| Compound | Space group | Functional | Remark | Ratio of bulk modulus to shear modulus | Longitudinal speed of sound [km s⁻¹] | v_t [km s⁻¹] | Average sound velocity [km s⁻¹] | T_Debye [K] | Minimum lattice thermal conductivity [W/m·K] |
|---|---|---|---|---|---|---|---|---|---|
| CaO₆V₂ | C2/m | r2SCAN | - | 1.43 | 5.80 | 3.49 | 3.86 | 498 | 1.3 |
| Ag₂BaGa₂Mg₂ | R3̄m | r2SCAN | metallic, and in good metals electrons carry most of the heat | 2.43 | 3.71 | 1.91 | 2.14 | 223 | 0.51 |